Computed values

Calculations on the band of the bend of SiH bonded to two Ge and Si (2 modes per cell) at the reacting site after the step GeH4(g) → GeH3* + H* (at the two atoms of one dimer (bare Si and bare Si)) on clean Si0.5Ge0.5(001)-2×1 (cell covering 2.5 square nanometres) with r2SCAN+rVV10 (remark: not checked against measurements; this method's intensities are noisy on Si and Ge, and weak ones by twofold or more; the product may have lower forms) yield an IR intensity per cell with the field normal to the surface of 0.5 km/mol.
With DFT-PBEsol, we obtain for the band of the antisymmetric Si-Cl stretch of Cl bonded to Si (mixed with the skeletal bend at Si bonded to three Cl and O; the lower in wavenumber of 2 such; one mode per cell) at the reacting site after the step O-H* + SiCl4 → O-SiCl3* + HCl on a-SiO2 terminated by OH at an areal density of 4.1 nm⁻² (cell covering 1.5 square nanometres) (remark: not checked against measurements; one small patch, and a learned potential made the glass; the product may have lower forms) an IR intensity per cell with the field normal to the surface of 44 km/mol.
With r2SCAN+rVV10, we obtain for the band of the Si-H stretch of SiH2 bonded to two Si (the lower in wavenumber of 2 such; one mode per cell) at the reacting site before the step H* + H* → H2(g) (with one atom from each of two neighbouring top atoms that aren't dimerised (SiH-H and GeH-H); each site atom also has an outer H) on Si(001)-(2×1):H surface (cell covering 2.4 square nanometres) (remark: not checked against measurements; this method's intensities are noisy on Si and Ge, and weak ones by twofold or more) an IR intensity per cell with the field normal to the surface of 4.8 km/mol.
Calculations on the band of the bend of OH bonded to two Al (the lower in wavenumber of 2 such; 2 modes per cell) at the reacting site before the step O-H* + Hf(OMe)4 → O-Hf(OMe)3* + MeOH on hydroxylated α-Al2O3(0001), with 15.3 bridging OH per nm² (1.4 nm² cell) with DFT-PBEsol (remark: not checked against measurements; less sure, as it couples to atoms that were held) yield an IR intensity per cell with the field normal to the surface of 5.7 km/mol.